* orthorhombic perovskite lead(II) zirconate (Pbam, no. 55), point defect Cr_Pb, on the 4g site with 4 O neighbours at a mean 2.50 Å: r2SCAN local magnetic moment on the Cr atom in charge state +1, within its PAW sphere 2.63 μB, local magnetic moment on the Cr atom in charge state 0, within its PAW sphere 3.21 μB, local magnetic moment on the Cr atom in charge state -2, within its PAW sphere 3.12 μB